Calculated properties

compound, symmetry, method, formation energy [eV atom⁻¹]
triclinic Hf1 Nb1 O6 Y1, "P-1, no. 2", r2SCAN, -3.5
trigonal F6 Li1 Sr1 V1, "P-31c, no. 163", r2SCAN+U, -3.6